Simulation summary

## Ca-Zr co-doped wurtzite AlN with 16.7% Ca and 16.7% Zr on the cation sites, (0001) film at +1% biaxial strain, one quasi-random Al32Ca8Zr8N48 cell, uniform polarization reversal through the layered hexagonal structure
r2SCAN+rVV10 results
remark: this method missed its lab check; real films switch at far lower fields
E_c,int from the path's maximum slope, forward direction: 23.7 MV/cm
intrinsic coercive field for backward switching, from the steepest slope of the energy path: 23.9 MV/cm

## Mg-Ge co-doped wurtzite GaN with 25% Mg and 25% Ge on the cation sites, stress-free, one quasi-random Ga24Mg12Ge12N48 cell, uniform polarization reversal through the layered hexagonal structure
PBEsol results
remark: the same calculation in r2SCAN+rVV10 missed its lab check; real films switch at far lower fields
E_c,int from the path's maximum slope, forward direction: 36.9 MV/cm
intrinsic coercive field for backward switching, from the steepest slope of the energy path: 34.9 MV/cm